formula	symmetry	case	method	remark	Fermi contact term of the ¹¹⁹Sn hyperfine interaction [MHz]	anisotropic ¹¹⁹Sn hyperfine coupling constant b (A∥ = a + 2b) [MHz]
rutile SnO2	P42/mnm	Fe on Sn's site, charge +1, spin 3/2, about D2h symmetry, nucleus: Sn with 6 O at 2.06 to 2.08 Å, 5.74 Å from the atom with the most spin, mean of 8 alike	r2SCAN on HSE06 geometries	the ground state is unsure; the isotropic part lacks core polarization	-1.53	-0.12